DFT results

RbZn₂BO₃Br₂ in #155, Hg substitutional on Zn (HgZn), 1 in 8 / DFT (LDA) (remark: doubtful: it includes the strain energy of another functional's geometry) / ΔE_sub: 2.3 eV